DFT results

compound & space group & theory & total magnetic moment per atom [μB per atom] \\
\hline
TcSi & P213 & r2SCAN & 0.00 \\
Na2NiTe2 & Cmc2_1, no. 36 & r2SCAN & 0.00 \\
RbKCoH5 & Imma, no. 74 & r2SCAN & 0.00 \\
LuScS3 & Imm2, no. 44 & r2SCAN+rVV10 & 0.00 \\